the Si–N scission of a water-solvated silicon nitride cluster (SiH(OH)2-NHSiH3) by HF in combination with the H3O⁺ cation (3 extra explicit H2O, [preassociated etchant] = 1 M, associative mechanism) was studied in DLPNO-CCSD(T)/CBS//B3LYP-D4 plus ωB97M-V/SMD solvation (remark: this method missed its lab check), where its Gibbs energy of the reactant complex relative to the separated reactants (25 °C) equals 14.6 kJ/mol.

HF-induced splitting of TaO(OH)2-OTaO(OH)2 (Ta2O5 model cluster) at its Ta–O bond under aqueous conditions (without additional explicit water molecules, etchant 1 mol L⁻¹, route in which the metal binds the incoming group first) was studied in r²SCAN-D4/SMD//B3LYP-D4 (remark: this method missed its lab check; includes the metal's uptake of water; the metal may hold too few waters; forms with a further bridge, which can be much lower, were left out), where its Gibbs energy of the reactant complex relative to the separated reactants (25 °C) equals -10.9 kJ/mol, its Gibbs energy of the first transition state relative to the separated reactants (Ta-F forms and H transfer, 25 °C) equals -11.2 kJ/mol, its Gibbs energy of the intermediate relative to the separated reactants (with the bond whole and a new group other than water on the metal, 25 °C) equals -73.2 kJ/mol, its Gibbs energy of the second transition state relative to the separated reactants (Ta-O breaks, 25 °C) equals -5.8 kJ/mol and its Gibbs energy of the product complex relative to the separated reactants (25 °C) equals -21.6 kJ/mol.